Calculated properties

a free-standing (100) film of 6 cation layers cut from non-polar orthorhombic (Pbcn) Hf0.5Zr0.5O2, indexed on a 4.9 × 5.7 × 5.2 Å cell, Hf and Zr in alternate planes, bare; HSE06 on r²SCAN+rVV10 geometries (remark: this method missed its lab check; the k-mesh can miss a band edge); IP (bulk VBM, average of both sides) 8.68 eV